Q: What does DFT-PBEsol give for ZrSnMgSrO<sub>6</sub> (space group I-4, No. 82) (remark: doubtful: the cell and its end members may not have kept one structure)?
A: The mixing energy relative to Sr<sub>2</sub>SnZrO<sub>6</sub> and Mg<sub>2</sub>SnZrO<sub>6</sub> in the I4/m structure is -18.58 meV atom⁻¹.